* Li2B6O9F2 (Cc), holes: HSE06 with spin–orbit coupling (remark: The holes are so heavy that they may hop rather than move in bands, which the calculation assumes) maximum power factor divided by relaxation time at 300 K 7.5 ×10¹⁰ W/(m K² s), maximum power factor divided by relaxation time at 600 K 7.6 ×10¹⁰ W/(m K² s), maximum power factor divided by relaxation time at 900 K 7.0 ×10¹⁰ W/(m K² s)
* Rb2TcIBr5 (I4mm): r²SCAN with spin–orbit coupling magnetocrystalline anisotropy constant -0.35 MJ/m³, anisotropy energy E_ani -0.65 meV per magnetic atom
* AuSrTe3Y (#11): r²SCAN with spin–orbit coupling (remark: The undoped crystal's own electrons and holes change the coefficient by 10 μV/K or more up to 10¹⁸ per cm³ at 600 K and up to 10¹⁹ at 900 K, and the second set's often at heavier doping and lower temperature too. Those values hang on the gap, and on giving electrons and holes the same relaxation time. r2SCAN usually makes a gap too narrow. HSE06 gives these bands a gap of 0.79 eV) Seebeck coefficient at zero doping and T = 300 K 15 μV K⁻¹
* CdO (Fm-3m), Cl on O's site, in the growth that favours it most: r²SCAN with HSE06 band edges (remark: further charges may be stable) E_form at the VBM (q = +1) -0.69 eV, E_form at the VBM (q = 0) 0.21 eV
* BGeLa2Pt6 (#107): DFT-r2SCAN ηQ(La) 0.53, frequency of the uppermost La NQR line 1.78 MHz
* Au6Ba2GaZn (#166): DFT-r2SCAN absolute value of the nuclear quadrupole coupling constant of gold 306 MHz, frequency of the uppermost Au NQR line 157 MHz
* RbSrPO4 (Pnma), holes: r²SCAN with spin–orbit coupling maximum power factor divided by relaxation time at 600 K 17 ×10¹⁰ W/(m K² s), maximum power factor divided by relaxation time at 900 K 18 ×10¹⁰ W/(m K² s)
* MnNiPt6 (P4/mmm): r²SCAN with spin–orbit coupling magnetocrystalline anisotropy constant 0.71 MJ/m³, anisotropy energy E_ani 0.26 meV per magnetic atom
* GeIrMn (#62): r²SCAN with spin–orbit coupling mL(Mn) with spins along the c direction 0.045 Bohr magnetons, mL(Ge) with spins along the c direction -0.008 Bohr magnetons, orbital moment per Mn atom (M ∥ a) 0.043 Bohr magnetons, orbital moment per Ir atom (M ∥ a) -0.001 Bohr magnetons
* La3CrWO6S3 (P63/m): r²SCAN with spin–orbit coupling mL(Cr) with spins along the c direction -0.014 Bohr magnetons, orbital moment per Cr atom (M ∥ a) -0.013 Bohr magnetons
* B6BiFeO18Sr6 (#148): r²SCAN with spin–orbit coupling magnetocrystalline anisotropy constant 0.026 MJ/m³, anisotropy energy E_ani 0.064 meV per magnetic atom
* Pt2Sc5 (#72): DFT-r2SCAN principal component of the electric field gradient at the platinum site 20.3 ×10²¹ V/m², ηQ(Pt) 0.42
* Ba2CoN2 (#139): DFT-HSE06 computed Eg (direct) 1.86 eV
* AgAuNb2Se4 (#164), 197Au Mössbauer spectroscopy: DFT-r2SCAN ΔEQ(Au) -3.77 mm/s, principal component of the electric field gradient at the gold site -35.6 ×10²¹ V/m², ηQ(Au) 0.00
* AuLa2Se (#63): r²SCAN+rVV10 principal component of the electric field gradient at the gold site -30.3 ×10²¹ V/m², ηQ(Au) 0.75, absolute value of the nuclear quadrupole coupling constant of gold 401 MHz, frequency of the uppermost Au NQR line 219 MHz
* Ba2O6SnTi (#225), free carriers (electrons): HSE06 with spin–orbit coupling thermopower S with 1e+21 carriers/cm³ at 300 K -96 μV K⁻¹